Calculated properties

formula & symmetry & case & method & unrelaxed defect formation energy [eV] \\
\hline
InIrY4 & F-43m & neutral vacant iridium site, iridium chemical potential at its upper limit & DFT (r2SCAN) & 3.00 \\